An In atom (bonded to 6 O; 3.63 Å from the defect) at an O vacancy holding one H (charge -1; as H on metal; the missing O was bonded to 3 In and 1 Zn; nearest metals In at 2.1 Å, Zn at 2.3 Å, In at 2.5 Å, In at 2.8 Å and Ga at 3.0 Å) in amorphous InGaZnO4 was studied in DFT (r2SCAN) (remark: not checked against measurements; a learned potential made the glass; it may ionize in a larger cell; metals trap two of the electrons, and in HSE06 such forms are almost never as stable as charge +1; includes a lasting rearrangement of the glass; without the cell's charged background, about 0.2 eV higher per unit of positive charge; with the core hole its sign may differ), where its initial-state In 1s binding-energy shift (relative to its element's mean in the defect-free film) equals 0.13 eV and its initial-state In 1s binding-energy shift (relative to the same atom without the defect) equals 0.10 eV.